{"compound": "amorphous InGaZnO₄ (a-InGaZnO₄)", "system": "Ga atom (bonded to 4 O; 3.83 Å from the defect) at an O vacancy (charge +2; the missing O was bonded to 2 Ga and 1 Zn; nearest metals Ga at 2.3 Å, Zn at 2.6 Å, Ga at 3.0 Å, Ga at 3.4 Å and Zn at 3.4 Å)", "method": "HSE06 on r2SCAN geometries", "remark": "such values missed their lab check; a learned potential made the glass", "quadrupole coupling C_Q of ⁷¹Ga [MHz]": 12.7}
{"compound": "pristine W(110)", "system": "reaction HfCl4 → HfCl3* + Cl* at a full inhibitor layer of 3-hexyne (bound by hexyne → C6H9* + ½ H2; 3.4 per nm²), 1.48 nm² cell", "method": "optB88-vdW//r2SCAN+rVV10", "remark": "not checked against measurements; the top may be a constrained point on the way into the layer", "transition-state energy (relative to the separated reactants) [eV]": 1.10, "activation barrier (from the adsorbed state) [eV]": 1.68, "shift of the transition-state energy by the inhibitor (inhibited less uninhibited surface, each at its best site) [eV]": 3.55}
{"compound": "the gas-phase reaction C2H6 → C2H5 + H", "method": "a collision-limit estimate on PBE0-D3(BJ) with Lindemann falloff", "remark": "not checked against measurements", "log10 of an upper bound on the rate constant in s⁻¹ (300 °C, in 100 Pa of N2)": -19.7}
{"compound": "amorphous HfO2 with 6.7 OH per nm²", "system": "reaction C2H5O* + H* → EtOH at a full inhibitor layer of ethanol (bound by EtOH + OH* → C2H5O* + H2O; 5.9 per nm²), 1.19 nm² cell", "method": "optB88-vdW//r2SCAN+rVV10", "remark": "r2SCAN+rVV10 missed its lab check on layers' densities and losses; one patch of a glass that a learned potential made", "activation barrier [eV]": 0.50, "reaction energy (to the adsorbed products) [eV]": 0.13, "reaction energy (to the separated products) [eV]": 1.02, "desorption energy of the gaseous product [eV]": 0.89}
{"compound": "cation-anion co-doped ZrO₂ (Al on 6.25% of metal sites, F on 3.12% of anion sites) in the antipolar orthorhombic Pbca phase", "system": "stress-free, one quasi-random Zr30Al2O62F2 cell", "method": "r2SCAN+rVV10", "remark": "not checked against measurements", "shortest edge of the pseudocubic cell [Å]": 5.021, "middle edge of the pseudocubic cell [Å]": 5.074, "longest edge of the pseudocubic cell [Å]": 5.225}
{"compound": "h-BN", "space_group": "P63/mmc", "system": "C on B's site, at the measured lattice, charge 0, spin 1/2, about C3v symmetry, nucleus: N with 3 B at 1.44 to 1.45 Å, 2.89 Å from the atom with the most spin, mean of 3 alike", "method": "r2SCAN on HSE06 geometries", "quadrupole coupling eQVzz/h of ¹⁴N [MHz]": -0.10, "net spin on the atom (in its Voronoi cell) [electrons]": 0.011}
{"compound": "aqueous equilibrium [Ce(H2O)8]³⁺ + NH3 ⇌ [Ce(NH3)(H2O)8]³⁺", "method": "PBE0-D3(BJ)/SMD//B3LYP-D4 with no outer waters", "remark": "the same calculation in ωB97M-V/SMD missed its lab check; the method's mean absolute error on like measurements is 8.8 log units", "log10 of the binding constant at 25 °C": -0.2}
{"compound": "pristine Ru(0001)", "system": "reaction Ru(EtCp)2 → C14H17Ru* + H* (by C-H scission; Ru(EtCp)2 = bis(ethylcyclopentadienyl)ruthenium) at a full inhibitor layer of iodoethane (bound by EtI → C2H4* + I* + ½ H2; 2.5 per nm²), 1.57 nm² cell, gas at 10 Pa", "method": "transition-state theory on r2SCAN+rVV10", "remark": "not checked against measurements; the inhibitors move aside, over an unknown barrier; with estimated vibrations", "Arrhenius activation energy of the reaction from the adsorbed state (250 °C) [eV]": 0.99, "log10 of the prefactor of the reaction from the adsorbed state in s⁻¹ (250 °C)": 12.8, "log10 of the rate constant of the reaction from the adsorbed state in s⁻¹ (250 °C)": 3.3, "log10 of the reverse rate constant in s⁻¹ (250 °C)": 9.1, "log10 of the reaction probability per collision (250 °C)": -6.6}
{"compound": "a single Ir adatom on Co(0001) under 3% of biaxial compression", "method": "transition-state theory on r2SCAN+rVV10 with RPBE's prefactor", "remark": "not checked against measurements; only a scale, as the barrier is under 3 kT", "rate per path of hopping in the easiest direction (25 °C) [s⁻¹]": 1.4e+12, "rate per path of hopping in the easiest direction (100 °C) [s⁻¹]": 1.4e+12, "rate per path of hopping in the easiest direction (250 °C) [s⁻¹]": 1.5e+12, "rate per path of hopping in the easiest direction (400 °C) [s⁻¹]": 1.6e+12}
{"compound": "amorphous In-Ga-Zn oxide (In:Ga:Zn = 2:2:1)", "system": "O atom (bonded to 2 In and 1 Ga; 3.88 Å from the defect) at interstitial H (charge -1; as H on metal; nearest metals Zn at 1.8 Å, In at 1.8 Å, Ga at 2.5 Å, Ga at 3.1 Å and In at 3.2 Å)", "method": "HSE06 on r2SCAN geometries", "remark": "such values missed their lab check; a learned potential made the glass; usually not the lowest form at this charge", "quadrupole coupling C_Q of ¹⁷O [MHz]": 5.19}
{"compound": "β-N₄Si₃", "system": "Fe interstitial, charge +1, 3 unpaired electrons, no free-carrier scattering, 1e20 defects/cm³, averaged over directions", "method": "HSE06 (partly with r2SCAN force constants) + T-matrix and Boltzmann transport", "remark": "the same calculation in r2SCAN missed its lab check on dopants that give free carriers; the defect's scattering is probably a little low; leaves out scattering by the defect's spin or reorientation; this method makes the pure crystal's conductivity far too high", "lattice thermal conductivity at 300 K (free paths limited by boundaries to 20 nm) [W/(m K)]": 23.7, "lattice thermal conductivity at 300 K (free paths limited by boundaries to 100 nm) [W/(m K)]": 57.8, "lattice thermal conductivity at 300 K (free paths limited by boundaries to 1000 nm) [W/(m K)]": 106}
{"compound": "a-SiO₂ with a surface OH coverage of 4.1 per nm²", "system": "reaction Ru(tmm)(CO)3 → Ru(tmm)(CO)2* + CO (Ru(tmm)(CO)3 = tricarbonyl(trimethylenemethane)ruthenium) at a full inhibitor layer of butylphosphonic acid (bound by BuPO3H2 + OH* → PC4H10O3* + H2O; 3.4 per nm²), 1.45 nm² cell, gas at 10 Pa", "method": "transition-state theory on r2SCAN+rVV10", "remark": "not checked against measurements; from a constrained structure, not a true saddle; one patch of a glass that a learned potential made; the slab has a lower form; with estimated vibrations", "log10 of the prefactor of the reaction from the adsorbed state in s⁻¹ (250 °C)": 11.9, "log10 of the rate constant of the reaction from the adsorbed state in s⁻¹ (250 °C)": -23.0}
{"compound": "cubic IrLa₄Mg", "space_group": "F4̄3m, cubic", "system": "r2SCAN structure", "method": "HSE06 + Boltzmann transport with a constant mean free path", "remark": "not checked against measurements", "transverse orbital magnetoresistance Δρ/ρ (averaged over three axes, with field times mean free path at 100 T nm) [%]": 3.6, "transverse orbital magnetoresistance Δρ/ρ (averaged over three axes, with field times mean free path at 1000 T nm) [%]": 100, "longitudinal orbital magnetoresistance Δρ/ρ (averaged over three axes, with field times mean free path at 100 T nm) [%]": 1.2, "longitudinal orbital magnetoresistance Δρ/ρ (averaged over three axes, with field times mean free path at 1000 T nm) [%]": 14}
{"compound": "Zr(NEtMe)4 adsorbed on Si0.5Ge0.5(100)-(2×1), with one Cl on each dimer atom", "system": "coverage 0.41 per nm², intact", "method": "RPBE-D3//r2SCAN+rVV10", "remark": "not checked against measurements; the gap nearly closes, so it's sensitive to the cell and method; one random arrangement of the alloy", "adsorption energy (negative if bound) [eV]": -0.61}
{"compound": "first transition state in the aqueous cleavage of the Sn-O bond of Sn(OH)3-OSn(OH)3 (a cluster model of SnO2) by two HF", "system": "3 further explicit waters, etchant at 1 mol/L, its parts already together, a path on which the metal first binds the new group; at this point: Sn-F forms and H transfer", "method": "ωB97M-V/SMD//B3LYP-D4", "Sn-O Wiberg bond order (bond to the leaving group)": 0.37, "intrinsic atomic orbital charge on the central Sn [e]": 1.98, "intrinsic atomic orbital charge on the leaving O [e]": -0.85, "Sn-F Wiberg bond order (forming bond)": 0.04}
{"compound": "the reaction BI* → B* + I* on Cu(111)", "method": "rev-vdW-DF2", "remark": "not checked against measurements", "reaction energy (each species adsorbed separately) [eV]": 0.31}